LAK predicts that SrTl2Se2O8 (R-3m) has a calculated Eg of 4.74 eV.
mBEEF gives PuSb (Fm-3m) (+0.75% biaxial strain in the (001) plane) a calculated Eg of 0.00 eV.
PBEsol gives Ta2TiSiC4 (P3m1) (-1% biaxial strain in the (10-10) plane) a calculated Eg of 0.00 eV.
PBEsol+DMFT gives VPt2S6 (P-3m1) (at 2 GPa) a calculated Eg of 0.00 eV.